DFT results

[r²SCAN+rVV10] Bi11In20NbSe48 (P1): density = 6.24 g/cm³, energy above competing phases = 100 meV/atom, cohesive energy = 3.22 eV/atom, states at Fermi level = 0.00 per eV per atom
[r²SCAN+rVV10] Cd (Fm-3m): energy of formation = 0.02 eV/atom; vs observed: Cd (α): formation enthalpy = -0.14 kcal/mol (298 K, relative to gamma Cd)
[r2SCAN] BaLa2Fe2O7 (I4/mmm): density = 6.61 g/cm³, energy above competing phases = -10 meV/atom, cohesive energy = 6.09 eV/atom
[r2SCAN] HeV12Mo24C24 (R-3), NSP calculation: volume = 10.9 Å³/atom